Q: What does HSE06 hybrid DFT give for Se at the O position (SeO) in alpha-quartz silica (charge +1, spin 1/2, about C1 symmetry, nucleus: O with 2 Si at 1.59 to 1.64 Å, 3.0 Å from the atom with the most spin)?
A: The isotropic ¹⁷O hyperfine coupling a is -1.58 MHz, the axial ¹⁷O hyperfine coupling b (A∥ = a + 2b) is -3.81 MHz, the quadrupole coupling eQVzz/h of ¹⁷O is -5.33 MHz, the field-gradient asymmetry η is 0.23, the net spin on the atom (in its Voronoi cell) is 0.022 electrons and the net p spin on the atom (in its PAW sphere) is 0.017 electrons.

Q: What does PBEsol on HSE06 geometries give for the complex formed by In at the Hf position and the O vacancy (InHf–VO) in monoclinic hafnia (charge +2, spin 1/2, on the O site with 3 Hf at a mean 2.08 Å, about C1 symmetry, nucleus: O with 3 Hf at 2.04 to 2.20 Å, 2.5 Å from the atom with the most spin)?
A: The isotropic ¹⁷O hyperfine coupling a is -14.9 MHz, the axial ¹⁷O hyperfine coupling b (A∥ = a + 2b) is -25.7 MHz, the quadrupole coupling eQVzz/h of ¹⁷O is -2.73 MHz and the net spin on the atom (in its Voronoi cell) is 0.166 electrons.